Zn3Al [P4/mmm] by r²SCAN → interband ε_2 at 3 eV 11, interband ε_2 at 5 eV 1.5